DFT results

Crystal  System  Theory  Remark  Initial-state Be 1s binding-energy shift with respect to the pristine crystal [eV]  Final-state term of the Be 1s CLS (referenced to the defect-free bulk) [eV]
alpha-beryllium oxide  point defect Va_O, charge 0, atom: Be with 3 O at 1.65 to 1.66 Å, 1.6 Å from the defect  r2SCAN ΔSCF  such values missed their lab check, which had only other elements; functionals differ on Be's initial-state shifts  0.22  -0.78